| formula | space group | system | method | calculated least direct gap [eV] |
|---|---|---|---|---|
| KCuNb2O6 | C2/m | - | HSE06 | 3.19 |
| RhSbF8 | C2/m | - | HSE06 | 3.11 |
| CdBrCl | Pna2_1 | - | HSE06 | 3.24 |
| Mg2GeS4 | Fd-3m | - | HSE06 | 1.25 |
| BaCa2Te3 | I4/mmm | - | HSE06 | 2.32 |
| MgTeO4 | Pnc2 | - | HSE06 | 3.38 |
| CeN2H2 | P-3m1 | spin polarization neglected | r2SCAN+rVV10 | 1.77 |
| Sr4NTe2F | P4mm | - | HSE06 | 1.49 |
| CsGdO2 | R3m | - | r2SCAN | 3.29 |
| ThTeF2 | I-4m2 | - | HSE06 | 3.50 |
| Li2HfTeO6 | R3 | - | r2SCAN | 4.33 |
| SrGaGeH | P3m1 | - | HSE06 | 1.38 |